Simulation summary

According to r²SCAN+U shifted to the HSE06 gap, Fe₄MgO₁₆P₄ in Pm, monoclinic has a 589 nm refractive index along an indicatrix axis inclined at 37° to a of 1.84, a refractive index along the b axis at 589 nm of 1.87 and a refractive index at 589 nm at 35° to the c axis of 1.88.
According to r²SCAN+rVV10 shifted to the HSE06 gap, Cd(OH)2 in P-3m1 has a no(589 nm) of 1.82 and a c-axis refractive index at 589 nm of 1.71. Experiment gives it a refractive index of 1.802 (at 589 nm, in the basal plane) and a refractive index of 1.7 (at 589 nm, along c).
According to r²SCAN shifted to the HSE06 gap with spin–orbit coupling, BiO₆SbSr₂ in P2₁/c, monoclinic has a refractive index at 589 nm at 15° to the c axis of 2.22, a refractive index along the b axis at 589 nm of 2.24 and a 589 nm refractive index along an indicatrix axis inclined at 20° to a of 2.24.
According to r²SCAN+rVV10 shifted to the HSE06 gap, Br₁₀NiSc₆ in P1̄, triclinic has a refractive index at 589 nm at 57° to the c axis of 1.86, a 589 nm refractive index along an indicatrix axis inclined at 21° to a of 1.94 and a n(589 nm) at 27° from the b axis of 2.15.
At the r²SCAN shifted to the HSE06 gap level, M-gadolinium niobate shows a refractive index along the b axis at 589 nm of 2.12, a refractive index (589 nm, nearly ⊥ bc plane) of 2.15 and a refractive index at 589 nm at 8° to the c axis of 2.23.
According to r²SCAN+U shifted to the HSE06 gap, CsFeLuO₃ in Cmcm, orthorhombic has a real part of the refractive index for E ∥ a at 589 nm of 2.05, a refractive index along the b axis at 589 nm of 1.87 and a c-axis refractive index at 589 nm of 2.04.
At the r²SCAN+rVV10 shifted to the HSE06 gap level, Cl₄CuGaTe₄ in P2₁/c, monoclinic shows a 589 nm refractive index along an indicatrix axis inclined at 7° to a of 2.56, a n (λ = 589 nm, E nearly ⊥ ab) of 2.95 and a refractive index along the b axis at 589 nm of 3.89.
At the r²SCAN+rVV10 shifted to the HSE06 gap level, In2ThCl6 in P21/c shows a refractive index at 589 nm at 11° to the c axis of 1.98, a refractive index along the b axis at 589 nm of 1.99 and a 589 nm refractive index along an indicatrix axis inclined at 45° to a of 1.99.
At the r²SCAN shifted to the HSE06 gap level, ClF₂LiPb in Cmcm, orthorhombic shows a real part of the refractive index for E ∥ a at 589 nm of 1.91, a refractive index along the b axis at 589 nm of 1.81 and a c-axis refractive index at 589 nm of 1.88.
At the r²SCAN+rVV10 shifted to the HSE06 gap level, Mg₅(CO₃)₄(OH)₂·4H₂O in P2₁/c, monoclinic shows a 589 nm refractive index along an indicatrix axis inclined at 21° to a of 1.53, a refractive index at 589 nm at 45° to the c axis of 1.55 and a refractive index along the b axis at 589 nm of 1.56. In experiments on it, the refractive index is 1.527 (hydromagnesite, single crystal, at 589 nm).
At the r²SCAN shifted to the HSE06 gap level, F₆FrInMg in Imma, orthorhombic shows a real part of the refractive index for E ∥ a at 589 nm of 1.48, a refractive index along the b axis at 589 nm of 1.47 and a c-axis refractive index at 589 nm of 1.48.
According to r²SCAN+rVV10 shifted to the HSE06 gap, C₁₆H₁₉OP in Pc, monoclinic has a 589 nm refractive index along an indicatrix axis inclined at 7° to a of 1.70, a n (λ = 589 nm, E nearly ⊥ ab) of 1.80 and a refractive index along the b axis at 589 nm of 1.82.
At the r²SCAN shifted to the HSE06 gap with spin–orbit coupling level, BiIn₂S₆Sc in P2₁/m, monoclinic shows a refractive index at 589 nm at 39° to the c axis of 2.94, a 589 nm refractive index along an indicatrix axis inclined at 13° to a of 3.15 and a refractive index along the b axis at 589 nm of 3.17.
At the r²SCAN shifted to the HSE06 gap level, DyN₃Tm₂ in P3̄m1, trigonal shows a no(589 nm) of 3.02 and a c-axis refractive index at 589 nm of 3.01.
According to r²SCAN+U shifted to the HSE06 gap, Fe₂O₉Sr₃Te in P3̄c1, trigonal has a no(589 nm) of 2.13 and a c-axis refractive index at 589 nm of 2.09.
According to r²SCAN+rVV10 shifted to the HSE06 gap, C₈H₉CoNO₆ in P1̄, triclinic has a n(589 nm) at 35° from the b axis of 1.53, a 589 nm refractive index along an indicatrix axis inclined at 49° to a of 1.84 and a refractive index at 589 nm at 36° to the c axis of 1.87.
At the r²SCAN+U shifted to the HSE06 gap level, MnO₇TeV₂ in P1̄, triclinic shows a n(589 nm) at 48° from the b axis of 2.11, a 589 nm refractive index along an indicatrix axis inclined at 34° to a of 2.22 and a refractive index at 589 nm at 50° to the c axis of 2.34.
According to r²SCAN shifted to the HSE06 gap, Cu₂Na₂S₄U in C2/m, monoclinic has a n(589 nm, E ⊥ ab) of 2.34, a real part of the refractive index for E ∥ a at 589 nm of 2.71 and a refractive index along the b axis at 589 nm of 3.00.
According to r²SCAN shifted to the HSE06 gap, Al₂Bi₂Cs₂O₇ in P3̄m1, trigonal has a no(589 nm) of 1.86 and a c-axis refractive index at 589 nm of 1.81.
According to r²SCAN+rVV10 shifted to the HSE06 gap, C₈H₄N₂S₂ in P2₁/c, monoclinic has a 589 nm refractive index along an indicatrix axis inclined at 29° to a of 1.66, a refractive index at 589 nm at 59° to the c axis of 2.30 and a refractive index along the b axis at 589 nm of 2.38.
At the r²SCAN+rVV10 shifted to the HSE06 gap level, Ba3InSb3 in Cmce shows a real part of the refractive index for E ∥ a at 589 nm of 3.56, a refractive index along the b axis at 589 nm of 3.59 and a c-axis refractive index at 589 nm of 3.51.
According to r²SCAN+rVV10 shifted to the HSE06 gap, AgInMnTe₃ in Cm, monoclinic has a refractive index along the b axis at 589 nm of 2.95, a 589 nm refractive index along an indicatrix axis inclined at 23° to a of 3.52 and a refractive index at 589 nm at 48° to the c axis of 3.56.
At the r²SCAN shifted to the HSE06 gap level, Eu₂H₈Th in Immm, orthorhombic shows a real part of the refractive index for E ∥ a at 589 nm of 1.70, a refractive index along the b axis at 589 nm of 2.10 and a c-axis refractive index at 589 nm of 2.18.
According to r²SCAN+U+rVV10 shifted to the HSE06 gap, Br₆FeHgRb₂ in C2/m, monoclinic has a refractive index along the b axis at 589 nm of 2.09, a refractive index at 589 nm at 61° to the c axis of 2.19 and a 589 nm refractive index along an indicatrix axis inclined at 17° to a of 2.28.
At the r²SCAN+rVV10 shifted to the HSE06 gap level, Cl₈Ga₂LiNa in I4̄m2, tetragonal shows a no(589 nm) of 1.68 and a c-axis refractive index at 589 nm of 1.74.
According to r²SCAN+rVV10 shifted to the HSE06 gap, Cl₄FPu in I4/m, tetragonal has a no(589 nm) of 2.49 and a c-axis refractive index at 589 nm of 1.74.
At the r²SCAN+rVV10 shifted to the HSE06 gap level, Cu₂K₂NpTe₄ in C2/m, monoclinic shows a 589 nm refractive index along an indicatrix axis inclined at 6° to a of 1.66, a n(589 nm) at 17° from the b axis of 2.65 and a refractive index at 589 nm at 27° to the c axis of 2.76.
At the r²SCAN+rVV10 shifted to the HSE06 gap level, Na₂NpSc₂Se₆ in C2/m, monoclinic shows a n(589 nm, E ⊥ ab) of 2.43, a refractive index along the b axis at 589 nm of 2.82 and a real part of the refractive index for E ∥ a at 589 nm of 2.83.
According to r²SCAN shifted to the HSE06 gap, AgAs₂NbO₈ in P3̄m1, trigonal has a no(589 nm) of 1.96 and a c-axis refractive index at 589 nm of 2.04.
At the r²SCAN shifted to the HSE06 gap with spin–orbit coupling level, Bi₂CdFr₄ in R3̄m, rhombohedral shows a no(589 nm) of 2.77 and a c-axis refractive index at 589 nm of 3.90.
At the r²SCAN shifted to the HSE06 gap level, As₃LiZn₄ in R3̄m, rhombohedral shows a no(589 nm) of 4.60 and a c-axis refractive index at 589 nm of 4.37.
At the r²SCAN shifted to the HSE06 gap level, AgCs₃F₅ in P4/mbm, tetragonal shows a no(589 nm) of 1.58 and a c-axis refractive index at 589 nm of 1.61.